Compound  Symmetry  Functional  Result
Pd-Pt-Bi compound Pd3PtBi2  Immm, #71  r2SCAN meta-GGA  Fermi-level density of states 0.59 per eV per atom
lead manganese indium bromide (PbMnInBr5)  C2/c, #15  r²SCAN+U+rVV10 shifted to the HSE06 gap  refractive index in the long-wavelength limit 2.04; ε_inf 4.18; refractive index n (λ = 589 nm) 2.14; long-wavelength Δn 0.067; birefringence value (Δn) at λ = 589 nm 0.080; Abbe coefficient 15
CoCuLi2O8P2  P2_1/m, #11  r²SCAN+U  Cu 3d orbital occupancy per atom 9.2; occupied Cu 3d band center relative to the valence band maximum -2.30 eV; Co 3d orbital occupancy per atom 7.2; occupied Co 3d band center relative to the valence band maximum -2.79 eV; P 3p orbital occupancy per atom 1.1; occupied P 3p band center relative to the valence band maximum -6.40 eV
C12H13BN8  P21  HSE06 hybrid DFT  calculated E_g 5.16 eV